DFT results

## amorphous In-Ga-Zn oxide (In:Ga:Zn = 1:3:6), Zn atom (bonded to 4 O; 3.66 Å from the defect) at an O vacancy holding two H (charge +2; as one H on metal and a hydroxyl; the missing O was bonded to 1 In, 1 Ga and 2 Zn; nearest metals Ga at 1.9 Å, Zn at 2.0 Å, Zn at 2.2 Å, In at 3.1 Å and Ga at 3.5 Å)
DFT-r2SCAN results
remark: not checked against measurements; a learned potential made the glass; without the cell's charged background, about 0.2 eV higher per unit of positive charge; with the core hole its sign may differ
initial-state Zn 1s binding-energy shift (relative to its element's mean in the defect-free film): 0.55 eV
initial-state Zn 1s binding-energy shift (relative to the same atom without the defect): -0.06 eV

## Ga-Zn-O in the amorphous phase (Ga:Zn at. ratio 1:1), Zn atom (neighbours O at 1.99, 2.03, 2.05, 2.12 and 2.21 Å; nearest metal Ga at 2.97 Å; 4.72 Å from the defect) at an O vacancy (charge +1; the missing O was bonded to 2 Ga and 1 Zn; nearest metals Ga at 1.7 Å, Ga at 2.9 Å, Zn at 3.0 Å, Ga at 3.0 Å and Ga at 3.7 Å)
LAK on r2SCAN geometries results
remark: a learned potential made the glass; this form is never the stable one in HSE06
net s spin on the atom (in its PAW sphere): 0.003 electrons
net p spin on the atom (in its PAW sphere): 0.001 electrons
net d spin on the atom (in its PAW sphere): 0.001 electrons

## α-cristobalite SiO2(101) with 4.9 single silanols per nm², reaction O-HfCl3* + H2 → O-HfHCl2* + HCl (co-reactant's ligand exchange; following O-H* + HfCl4 → O-HfCl3* + HCl; the grafted Hf is bonded to one O and one OH of the surface), 1.63 nm² cell
r2SCAN+rVV10 results
zero-point correction to the activation barrier (from the adsorbed state): 0.07 eV
zero-point correction to the transition-state energy (relative to the separated reactants): 0.10 eV
zero-point correction to the adsorption energy before reaction: 0.03 eV
zero-point correction to the reaction energy (from the separated reactants to the separated products): 0.06 eV

## ligand-transfer intermediate in the gas-phase reaction HfI4 + BH3 → HfHI3 + BH2I, singlet, with both the old and the new bonds
ωB97X-D3(BJ) results
B-I distance (bond that the reaction forms): 2.27 Å
B-I Mayer bond order (bond that the reaction forms): 0.81

## Gd,Nb-codoped polar orthorhombic HfO2 (Pca2₁) with 6.25% Gd and 6.25% Nb on the cation sites, stress-free, one quasi-random Hf28Gd2Nb2O64 cell, single domain, axis 1 the long one and 3 along the polarization as counted from fluorite
DFT-HSE06 results
remark: not checked against measurements
piezoelectric constant e33: -1.39 C/m²
piezoelectric constant e31: -2.16 C/m²
piezoelectric constant e32: -1.54 C/m²
piezoelectric constant e15: -0.34 C/m²
piezoelectric constant e24: 0.60 C/m²

## appearance of Cl⁺ from gaseous HfF2Cl2 under electron impact (co-products: HfF2Cl + 2 e⁻)
CCSD(T)//ωB97X-D3(BJ) results
remark: not checked against measurements
thermochemical threshold energy at 0 K: 18.16 eV

## a-Al2O3 with 7.2 F atoms/nm², etch step HF(g) → F (on 1 Al) + H (on 1 O) (HF splitting its H-F bond, starting over Al and O), 1.11 nm² cell
transition-state theory on RPBE//r2SCAN+rVV10 results
remark: not checked against measurements; one patch of a glass that a learned potential made; the surface is metastable, as it has a lower form
log10 of the rate constant of crossing the barrier in s⁻¹ (from the adsorbed state, 25 °C): 5.2
log10 of the rate constant of crossing the barrier in s⁻¹ (from the adsorbed state, 250 °C): 8.6
log10 of the rate constant of crossing the barrier in s⁻¹ (from the adsorbed state, 600 °C): 10.4

## GeSi3 (space group P-4m2), beryllium replacing germanium (Be_Ge), an ordered alloy, with the pure elements as reservoirs
r2SCAN with HSE06 band edges results
remark: not checked against measurements
formation energy with Fermi level in mid gap: 1.88 eV
most stable charge with Fermi level in mid gap: -2 e

## the reaction Mo(N(CH3)2)* + H* → Mo* + HN(CH3)2* on Mo(110)
rev-vdW-DF2 results
remark: this method puts whole depositions too far uphill
reaction energy (each species adsorbed separately): 0.62 eV

## gaseous TeOF3, name: trifluorooxotellurium
binary-encounter-Bethe (BEB) theory on Hartree-Fock orbitals with an ωB97M-V threshold results
remark: not checked against measurements
total electron-impact ionization cross section at 200 eV: 6.52 Å²
total electron-impact ionization cross section at 500 eV: 4.28 Å²
total electron-impact ionization cross section at 1000 eV: 2.72 Å²

## the first transition state in the aqueous cleavage of the Si-C bond of Si(CH2SiH3)(OH)2-CH2SiH3 (a cluster model of SiC or SiCO) by acid hydrolysis with H3O⁺, 3 further explicit waters, etchant at 1 mol/L, direct path with no adduct; at this point: H transfer
ωB97M-V/SMD//B3LYP-D4 results
Si-C Wiberg bond order (bond to the leaving group): 0.55
intrinsic atomic orbital charge on the central Si: 1.76 e
intrinsic atomic orbital charge on the leaving C: -1.12 e

## Ta (space group Im-3m), unsupported 1.87-nm-thick nanosheet with (110) faces, made, 8 atomic layers
DFT-r2SCAN results
remark: this method missed its lab check on elements' work functions
work function: 4.83 eV

## In2O3 (amorphous), O atom (neighbours In at 2.06 Å (which has 4 O), In at 2.21 Å (4 O), In at 2.24 Å (5 O); 2.84 Å from the defect) at an O vacancy (charge 0; the missing O was bonded to 3 In; nearest metals In at 1.7 Å, In at 2.0 Å, In at 2.6 Å, In at 3.8 Å and In at 3.8 Å)
r2SCAN ΔSCF results
remark: not checked against measurements; a learned potential made the glass; it may ionize in a larger cell
core-level O 1s binding-energy shift (relative to its element's mean in the defect-free film): -0.17 eV

## gas-phase dissociation NbEtCl4⁻ → NbEtCl3⁻ + Cl
ωB97M-V//ωB97X-D3(BJ) results
remark: not checked against measurements
dissociation energy at 0 K: 3.85 eV

## dissociative electron attachment to gas-phase Mo(CO)(PF3) producing Mo(PF3)⁻ and CO
B2GP-PLYP-D3(BJ)//ωB97X-D3(BJ) results
remark: not checked against measurements; a ground state's spin is unsure
thermochemical threshold energy at 0 K: 1.23 eV

## reaction Ir(acac)* + H* → Ir* + Hacac* on Ir(111), Hacac: acetylacetone (enol), acac: acetylacetonate
r2SCAN+rVV10//rev-vdW-DF2 results
remark: the same calculation in rev-vdW-DF2 missed its lab check; only an estimate, as no saddle converged
activation barrier from the separately adsorbed reactants: 1.82 eV

## 2×1-reconstructed Si(100) with both atoms of each dimer terminated by one H apiece, dimethylbis(methylcyclopentadienyl)hafnium adsorbed, 1.18 nm² cell
transition-state theory on ωB97M-V//r2SCAN+rVV10 results
remark: not checked against measurements; crowded by its periodic images
Arrhenius activation energy of molecular desorption (250 °C): 0.64 eV
log10 of the rate constant of molecular desorption in s⁻¹ (150 °C): 9.8
log10 of the rate constant of molecular desorption in s⁻¹ (250 °C): 11.3
log10 of the rate constant of molecular desorption in s⁻¹ (350 °C): 12.3
log10 of the rate constant of molecular desorption in s⁻¹ (450 °C): 13.0

## amorphous In-Ga-Zn oxide (In:Ga:Zn = 4:2:3), In atom (bonded to 6 O; 2.81 Å from the defect) at interstitial H (charge -1; as a hydroxyl; nearest metals Zn at 2.3 Å, Zn at 2.5 Å, Zn at 2.7 Å, In at 2.7 Å and In at 2.8 Å)
DFT-r2SCAN results
remark: such values missed their lab check, which had only other elements; a learned potential made the glass; it may ionize in a larger cell; metals trap two of the electrons, and in HSE06 such forms are almost never as stable as charge +1
quadrupole coupling C_Q of ¹¹⁵In: 188 MHz
field-gradient asymmetry η: 0.53

## amorphous InGaZnO_x (In/Ga/Zn molar ratio 1/2/1), Ga atom (bonded to 5 O; 3.09 Å from the defect) at an O vacancy holding one H (charge +1; as H on metal; the missing O was bonded to 1 In, 1 Ga and 1 Zn; nearest metals Ga at 1.8 Å, In at 2.1 Å, Zn at 2.5 Å, Ga at 2.8 Å and Zn at 3.4 Å)
DFT-r2SCAN results
remark: such values missed their lab check; a learned potential made the glass
quadrupole coupling C_Q of ⁷¹Ga: 8.2 MHz
field-gradient asymmetry η: 0.12

## Ge-Si oxidation reaction of GeH3-SiH3 (a molecular model of SiGe) with aqueous peroxyacetic acid, 3 further explicit waters, etchant at 1 mol/L, one-step oxidation
PBE0-D3(BJ)/SMD//B3LYP-D4 results
remark: this method missed its lab check
Gibbs energy of the reactant complex relative to the separated reactants (25 °C): 23.5 kJ/mol
Gibbs energy of the transition state relative to the separated reactants (Ge-O forms, Si-O forms, Ge-Si breaks, O-O breaks and H transfer, 25 °C): 100.3 kJ/mol
Gibbs energy of the product complex relative to the separated reactants (25 °C): -389.9 kJ/mol

## GaEt3 adsorbed on hydroxylated monoclinic ZrO2(-111), with 4.5 bridging OH per nm², coverage 0.75 per nm², intact
r2SCAN+rVV10 results
remark: a bond of the surface opens
net Bader charge on the adsorbate: -0.04 e
vacuum level shift on adsorption: 0.32 eV

## wurtzite GaN, ruthenium replacing gallium (Ru_Ga), net spin 1 μB at charge +2 and 0 μB at charge +1
DFT-r2SCAN results
remark: such barriers missed their lab check, and real ones can be far lower
classical capture barrier from the configuration-coordinate curves (electron capture at charge +2): 1.83 eV
Marcus capture barrier (electron capture at charge +2): 1.92 eV
classical capture barrier from the configuration-coordinate curves (hole capture at charge +1): 0.03 eV
Marcus capture barrier (hole capture at charge +1): 0.03 eV

## Zr-substituted polar orthorhombic HfO2 (75% of cation sites) with plane-by-plane dopant filling of adjacent cation planes normal to the Pca2_1 c axis, stress-free, Zr24Hf8O64 cell, uniform polarization reversal with the polar and spacer layers swapping roles
DFT-PBEsol results
remark: not checked against measurements
energy of the reversed state relative to the start, with the dopants left in place: 0.0 meV per formula unit
spontaneous polarization (half the charge switched along c): 54.4 μC/cm²

## an extra H atom in amorphous Ta2N, in one cell, at the highest saddle of the easiest endless path, with nearby atoms Ta 2.04, Ta 2.05, N 2.09, N 2.14, Ta 2.22, Ta 2.27, Ta 2.46 Å away
DFT-r2SCAN results
remark: a learned potential made the glass
Bader charge of H: -0.51 e
rough partial volume of H: 1.7 Å³
largest displacement of a host atom (one of N): 0.16 Å

## amorphous InGaZnO_x (In/Ga/Zn molar ratio 1/1/2), O atom (bonded to 1 Ga and 2 Zn; 3.34 Å from the defect) at an O vacancy holding two H (charge +2; as one H on metal and a hydroxyl; the missing O was bonded to 2 In and 2 Zn; nearest metals In at 2.0 Å, Zn at 2.5 Å, In at 2.8 Å, Zn at 3.1 Å and Zn at 3.5 Å)
DFT-r2SCAN results
remark: such values missed their lab check; a learned potential made the glass
quadrupole coupling C_Q of ¹⁷O: 5.03 MHz
field-gradient asymmetry η: 0.57

## CsCl-type ScAl(110) roughened by 0.5 monolayer of its own atoms on random lattice sites, mean of 2 samples, 128 Å² surface cell
r2SCAN + Boltzmann transport results
remark: this method missed its lab check on pure metals; the bare face reconstructs in this cell
diffuseness 1 - p of electron scattering (share of drift momentum lost, 0 if specular): 0.546
added resistivity times thickness per surface of a thick film (averaged over current directions): 20.60 μΩ cm nm
added resistivity times thickness per surface of a thick film (current along [001]): 22.31 μΩ cm nm
added resistivity times thickness per surface of a thick film (current along [1-10]): 18.94 μΩ cm nm

## the product complex of the gas-phase ligand exchange WOCl4 + Al(N(CH3)2)3 → WO(N(CH3)2)Cl3 + Al(N(CH3)2)2Cl, singlet
r2SCAN-D4//ωB97X-D3(BJ) results
remark: not checked against measurements
enthalpy at 298 K relative to the separated reactants: -171.1 kJ/mol

## CH3CH2CH2CH3(ads) → CH3CH2CH2CH2(ads) + H(ads) on the Ru(0001) surface
r2SCAN+rVV10//rev-vdW-DF2 results
remark: not checked against measurements
reaction energy (each species adsorbed separately): -0.36 eV

## Al–acac bond scission (Al(acac)(CH3)* → Al(CH3)* + acac*) over Al/Ir-terminated IrAl(110), acac: acetylacetonate
harmonic transition-state theory on r2SCAN+rVV10//rev-vdW-DF2 results
remark: the same calculation in rev-vdW-DF2 missed its lab check on barriers; the saddle has no imaginary mode on a rigid slab; the surface itself rearranges; DFT didn't follow the whole path
log10 of the forward rate constant in s⁻¹ (200 °C): -2.7
log10 of the forward rate constant in s⁻¹ (300 °C): 0.1
log10 of the forward rate constant in s⁻¹ (400 °C): 2.1
log10 of the backward rate constant in s⁻¹ (300 °C, per site at unit coverages): 5.6

## gaseous WOCl3(SMe2), name: trichloro(dimethyl sulfide)oxotungsten
ωB97M-V//ωB97X-D3(BJ) results
remark: not checked against measurements
adiabatic ionization energy: 7.81 eV

## clean Cu(111) surface, reaction Hf(NEtMe)4 → Hf(NEtMe)3* + NEtMe* (Hf(NEtMe)4 = tetrakis(ethylmethylamido)hafnium) at a full inhibitor layer of 3-hexyne (bound by hexyne → C6H9* + ½ H2; 2.7 per nm²), 1.48 nm² cell
optB88-vdW//r2SCAN+rVV10 results
remark: not checked against measurements; an unconfirmed saddle
transition-state energy (relative to the separated reactants): 1.59 eV
activation barrier (from the adsorbed state): 2.63 eV
shift of the transition-state energy by the inhibitor (inhibited less uninhibited surface, each at its best site): 2.70 eV

## In-Ga-O in the amorphous phase (In:Ga at. ratio 2:1), O atom (neighbours Ga at 1.91 Å (which has 4 O), Ga at 1.97 Å (5 O), In at 2.23 Å (5 O), In at 2.26 Å (5 O); 2.9 Å from the defect) at an O vacancy (charge +2; the missing O was bonded to 2 In and 1 Ga; nearest metals Ga at 1.8 Å, In at 2.5 Å, In at 2.6 Å, In at 2.9 Å and In at 3.4 Å)
HSE06 on r2SCAN geometries results
remark: such values missed their lab check; a learned potential made the glass; includes a lasting rearrangement of the glass
quadrupole coupling C_Q of ¹⁷O: -3.10 MHz
field-gradient asymmetry η: 0.21